First-principles data

We ran r²SCAN+rVV10 on thallium mercury gold telluride (TlHgAuTe2) [#13] and found that its imaginary part of the interband dielectric function at 0.5 eV is 0.64, its imaginary part of the interband dielectric function at 0.75 eV is 2.2, its imaginary part of the interband dielectric function at 1 eV is 8.5, its imaginary part of the interband dielectric function at 1.25 eV is 12, its imaginary part of the interband dielectric function at 1.5 eV is 18 and its imaginary part of the interband dielectric function at 2 eV is 13. When intermetallic CaAlSn2 [#139] is calculated with r2SCAN meta-GGA, the imaginary part of the interband dielectric function at 0.5 eV is 11, the imaginary part of the interband dielectric function at 0.75 eV is 13, the imaginary part of the interband dielectric function at 1 eV is 21, the imaginary part of the interband dielectric function at 1.25 eV is 21, the imaginary part of the interband dielectric function at 1.5 eV is 20 and the imaginary part of the interband dielectric function at 2 eV is 20. When intermetallic Zr4MoIn3 [#123] is calculated with r2SCAN meta-GGA, the imaginary part of the interband dielectric function at 3 eV is 20 and the imaginary part of the interband dielectric function at 5 eV is 9.7. We ran r2SCAN meta-GGA on intermetallic BaMg2Au2Sn2 [#166] and found that its imaginary part of the interband dielectric function at 0.5 eV is 18, its imaginary part of the interband dielectric function at 0.75 eV is 11, its imaginary part of the interband dielectric function at 1 eV is 12, its imaginary part of the interband dielectric function at 1.25 eV is 11, its imaginary part of the interband dielectric function at 1.5 eV is 13 and its imaginary part of the interband dielectric function at 2 eV is 14. We ran r2SCAN meta-GGA on lanthanum copper silicide (LaCu3Si) [#63] and found that its imaginary part of the interband dielectric function at 3 eV is 11 and its imaginary part of the interband dielectric function at 5 eV is 8.0. We ran r2SCAN meta-GGA on intermetallic Sc4MgCu3 [#47] and found that its imaginary part of the interband dielectric function at 3 eV is 9.1 and its imaginary part of the interband dielectric function at 5 eV is 8.4. We ran r2SCAN meta-GGA on intermetallic Sr2Ca6IrAu [#225] and found that its imaginary part of the interband dielectric function at 3 eV is 3.7 and its imaginary part of the interband dielectric function at 5 eV is 2.6. When intermetallic CaPdSn3 [#107] is calculated with r2SCAN meta-GGA, the imaginary part of the interband dielectric function at 0.5 eV is 85, the imaginary part of the interband dielectric function at 0.75 eV is 53, the imaginary part of the interband dielectric function at 1 eV is 25, the imaginary part of the interband dielectric function at 1.25 eV is 19, the imaginary part of the interband dielectric function at 1.5 eV is 22 and the imaginary part of the interband dielectric function at 2 eV is 26. We ran r2SCAN meta-GGA on Mg2PdAl6 [P-3m1] and found that its imaginary part of the interband dielectric function at 0.5 eV is 86, its imaginary part of the interband dielectric function at 0.75 eV is 67, its imaginary part of the interband dielectric function at 1 eV is 63, its imaginary part of the interband dielectric function at 1.25 eV is 44, its imaginary part of the interband dielectric function at 1.5 eV is 40 and its imaginary part of the interband dielectric function at 2 eV is 28. We ran r2SCAN meta-GGA on intermetallic RhPtBi2 [#6] and found that its imaginary part of the interband dielectric function at 0.5 eV is 65, its imaginary part of the interband dielectric function at 0.75 eV is 56, its imaginary part of the interband dielectric function at 1 eV is 50, its imaginary part of the interband dielectric function at 1.25 eV is 44, its imaginary part of the interband dielectric function at 1.5 eV is 37 and its imaginary part of the interband dielectric function at 2 eV is 27. When ScZr6Rh2 [C2/m] is calculated with r2SCAN meta-GGA, the imaginary part of the interband dielectric function at 3 eV is 14 and the imaginary part of the interband dielectric function at 5 eV is 10. We ran r2SCAN meta-GGA on intermetallic Y2Zn3Sn3 [#47] and found that its imaginary part of the interband dielectric function at 3 eV is 11 and its imaginary part of the interband dielectric function at 5 eV is 7.5. When titanium chromium boride (Ti2CrB6) [#191] is calculated with r2SCAN meta-GGA, the imaginary part of the interband dielectric function at 3 eV is 13 and the imaginary part of the interband dielectric function at 5 eV is 9.4. When intermetallic Sc5Pd6Ga [#71] is calculated with r2SCAN meta-GGA, the imaginary part of the interband dielectric function at 3 eV is 6.2 and the imaginary part of the interband dielectric function at 5 eV is 14. When cobalt platinum selenide (Co3PtSe8) [#12] is calculated with r²SCAN+rVV10, the imaginary part of the interband dielectric function at 0.5 eV is 30, the imaginary part of the interband dielectric function at 0.75 eV is 25, the imaginary part of the interband dielectric function at 1 eV is 25, the imaginary part of the interband dielectric function at 1.25 eV is 21, the imaginary part of the interband dielectric function at 1.5 eV is 19 and the imaginary part of the interband dielectric function at 2 eV is 16. We ran r2SCAN meta-GGA on L12 Fe3Ge and found that its imaginary part of the interband dielectric function at 0.5 eV is 45, its imaginary part of the interband dielectric function at 0.75 eV is 39, its imaginary part of the interband dielectric function at 1 eV is 31, its imaginary part of the interband dielectric function at 1.25 eV is 26, its imaginary part of the interband dielectric function at 1.5 eV is 22 and its imaginary part of the interband dielectric function at 2 eV is 22.